r2SCAN predicts that amorphous SiYON (27.3 at.% Si, 9.1 at.% Y, 54 at.% O and 9.5 at.% N) (remark: a learned potential made the glass) has a ΔEf of -2.798 eV per atom. r2SCAN gives amorphous SiAlON (22.5 at.% Si, 17 at.% Al, 40.5 at.% O and 20 at.% N) (remark: a learned potential made the glass) a ΔEf of -2.296 eV per atom. r2SCAN+D3 predicts that amorphous Se-Sb-Ge (23 at.% Sb and 14 at.% Ge, balance Se) (remark: a learned potential made the glass) has a ΔEf of -0.199 eV per atom. r2SCAN gives amorphous Si58Y42 oxynitride with 27% N (remark: a learned potential made the glass) a ΔEf of -2.756 eV per atom. r2SCAN gives amorphous yttrium silicon magnesium aluminum oxide (Y0.32Si0.28Mg0.27Al0.13O1.505) (remark: a learned potential made the glass) a ΔEf of -3.252 eV per atom. r2SCAN+D3 predicts that amorphous Se-Ge-As (37 at.% Ge and 17 at.% As, balance Se) (remark: a learned potential made the glass) has a ΔEf of -0.087 eV per atom. r2SCAN gives amorphous silicon strontium oxide (Si0.94Sr0.06O1.94) (remark: a learned potential made the glass) a ΔEf of -2.939 eV per atom. r2SCAN predicts that amorphous silicon yttrium tantalum oxide (Si0.57Y0.33Ta0.1O1.885) (remark: a learned potential made the glass) has a ΔEf of -3.207 eV per atom. r2SCAN predicts that amorphous Si56Y44 oxynitride with 16% N (remark: a learned potential made the glass) has a ΔEf of -2.995 eV per atom. r2SCAN gives amorphous silicon lanthanum titanium oxide (Si0.48La0.47Ti0.05O1.765) (remark: a learned potential made the glass) a ΔEf of -3.350 eV per atom. r2SCAN predicts that amorphous SiYON (21.6 at.% Si, 15 at.% Y, 58.3 at.% O and 5.1 at.% N) (remark: a learned potential made the glass) has a ΔEf of -3.111 eV per atom. r2SCAN gives amorphous AlSiYOx (Al:Si:Y = 57:26:17) (remark: a learned potential made the glass) a ΔEf of -3.187 eV per atom.